DFT results

Compound  Space group  Case  Theory  Remark  Result
(110) Ta5As4 surface  I4/m, no. 87  20.8 Å film  DFT-PBEsol  -  density of electronic states g(E) within roughly 0.2 eV on either side of the Fermi level 0.405 states/eV per atom
(001) niobium monohydride surface  I4/mmm, no. 139  5.9 Å film  DFT (LDA)  -  density of electronic states g(E) within roughly 0.2 eV on either side of the Fermi level 0.988 states/eV per atom
ordered W0.5Mo0.5Te2  Pmn2_1, no. 31  two-dimensional crystal, 4 layers  PBE+D3(BJ)  -  density of electronic states g(E) within roughly 0.2 eV on either side of the Fermi level 0.259 states/eV per atom
(001) Ta2NbSi6 surface  C222, no. 21  13.2 Å film  rev-vdW-DF2  -  density of electronic states g(E) within roughly 0.2 eV on either side of the Fermi level 0.676 states/eV per atom
lithium bismuthide  -  film with its surfaces parallel to the (0001) planes, about 8 Å thick, with K for the outermost Li  PBEsol+D3(BJ)  -  density of electronic states g(E) within roughly 0.2 eV on either side of the Fermi level 0.206 states/eV per atom
NiGe  R-3m  (11-20) surface, 5.6 Å film  DFT-PBEsol  -  density of electronic states g(E) within roughly 0.2 eV on either side of the Fermi level 0.608 states/eV per atom
(110) Zr2CN surface  P4/mmm, no. 123  13.8 Å film  DFT-PBEsol  -  density of electronic states g(E) within roughly 0.2 eV on either side of the Fermi level 0.259 states/eV per atom
(101) AuTl2 surface  I4/mcm, no. 140  11.1 Å film  DFT-PBE  -  density of electronic states g(E) within roughly 0.2 eV on either side of the Fermi level 0.360 states/eV per atom
vanadium diselenide  P-3m1, no. 164  two-dimensional crystal, 4 layers  DFT (LDA)  not the ground state  density of electronic states g(E) within roughly 0.2 eV on either side of the Fermi level 0.763 states/eV per atom; maximum spin magnetic moment on a single atom 0.001 μB
(100) ZrCuSi2 surface  P4/nmm, no. 129  5.5 Å film  AM05  -  density of electronic states g(E) within roughly 0.2 eV on either side of the Fermi level 0.557 states/eV per atom
MgFe2O3  -  (001) film, about 13 Å thick, with Mn for the outermost Fe  DFT-PBEsol  doubtful  density of electronic states g(E) within roughly 0.2 eV on either side of the Fermi level 0.226 states/eV per atom; maximum spin magnetic moment on a single atom 4.190 μB
ordered In0.25Al0.75  P6_3/mmc, no. 194  -  DFT-PBE  doubtful  density of electronic states g(E) within roughly 0.2 eV on either side of the Fermi level 0.385 states/eV per atom
Au3CuIn2  P4mm, no. 99  -  DFT-PBEsol  -  density of electronic states g(E) within roughly 0.2 eV on either side of the Fermi level 0.308 states/eV per atom
(110) VCo2Si surface  Fm-3m, no. 225  6.0 Å film  DFT-PBE  doubtful  density of electronic states g(E) within roughly 0.2 eV on either side of the Fermi level 0.897 states/eV per atom; spin polarization near the Fermi level 15.61 %
Mo4GaS8  F-43m  (001) surface, 14.7 Å film  DFT-PBE  -  density of electronic states g(E) within roughly 0.2 eV on either side of the Fermi level 0.435 states/eV per atom; spin polarization near the Fermi level -18.94 %; maximum spin magnetic moment on a single atom 0.133 μB
(11-20) WC-type niobium nitride surface  -  5.9 Å film  DFT-PBE  -  density of electronic states g(E) within roughly 0.2 eV on either side of the Fermi level 0.628 states/eV per atom
(10-10) NiZnSn2 surface  P-3m1, no. 164  7.2 Å film  DFT (LDA)  -  density of electronic states g(E) within roughly 0.2 eV on either side of the Fermi level 0.653 states/eV per atom
Hf2ZrSe4Te2  C2/m  -  DFT (LDA)  -  density of electronic states g(E) within roughly 0.2 eV on either side of the Fermi level 0.181 states/eV per atom
(001) MnP-type palladium monogermanide surface  Pnma, no. 62  9.3 Å film  DFT-PBEsol  -  density of electronic states g(E) within roughly 0.2 eV on either side of the Fermi level 0.488 states/eV per atom
(11-20) ordered Ta0.5Nb0.5P surface  P-6m2, no. 187  4.9 Å film  DFT-PBE  -  density of electronic states g(E) within roughly 0.2 eV on either side of the Fermi level 0.955 states/eV per atom
(110) B2 CoFe surface  Pm-3m, no. 221  5.9 Å film  vdW-DF  -  density of electronic states g(E) within roughly 0.2 eV on either side of the Fermi level 0.792 states/eV per atom; spin polarization near the Fermi level -56.10 %; maximum spin magnetic moment on a single atom 2.949 μB
(110) L21 TiFe2Sn surface  -  8.4 Å film  DFT-PBE  doubtful  density of electronic states g(E) within roughly 0.2 eV on either side of the Fermi level 1.075 states/eV per atom
(100) Pd2PtCo3O6 surface  C2/m, no. 12  4.9 Å film  DFT-r2SCAN  -  density of electronic states g(E) within roughly 0.2 eV on either side of the Fermi level 0.946 states/eV per atom
(001) fcc lead surface  -  9.8 Å film  WC  -  density of electronic states g(E) within roughly 0.2 eV on either side of the Fermi level 0.440 states/eV per atom
WC-type TaC  P-6m2  (11-20) surface, 10.6 Å film  RPBE  -  density of electronic states g(E) within roughly 0.2 eV on either side of the Fermi level 0.597 states/eV per atom
AuIn4  C2/m  -  AM05  -  density of electronic states g(E) within roughly 0.2 eV on either side of the Fermi level 0.387 states/eV per atom
HfWC  -  (11-20) film, about 8 Å thick, with V for the outermost Hf  DFT (LDA)  -  density of electronic states g(E) within roughly 0.2 eV on either side of the Fermi level 0.807 states/eV per atom; spin polarization near the Fermi level -3.50 %; maximum spin magnetic moment on a single atom 0.346 μB
1T-VTe2  P-3m1  sheet, 2 layers  DFT (LDA)  -  density of electronic states g(E) within roughly 0.2 eV on either side of the Fermi level 0.842 states/eV per atom; maximum spin magnetic moment on a single atom 0.000 μB
(100) titanium monosilicide surface  Cmmm, no. 65  3.6 Å film  DFT-PBEsol  doubtful  density of electronic states g(E) within roughly 0.2 eV on either side of the Fermi level 0.932 states/eV per atom
(010) FeNiB2 surface  P2_1/m, no. 11  9.0 Å film  DFT (LDA)  doubtful  density of electronic states g(E) within roughly 0.2 eV on either side of the Fermi level 0.459 states/eV per atom
cobalt aluminide  -  film with its surfaces parallel to the (001) planes, about 12 Å thick (on the ordered crystal's own axes), with Si for the outermost Al  DFT-r2SCAN  -  density of electronic states g(E) within roughly 0.2 eV on either side of the Fermi level 0.589 states/eV per atom; spin polarization near the Fermi level -17.08 %; maximum spin magnetic moment on a single atom 1.149 μB
rock-salt HfN  Fm-3m  (001) surface, 13.5 Å film  DFT-PBEsol  -  density of electronic states g(E) within roughly 0.2 eV on either side of the Fermi level 0.274 states/eV per atom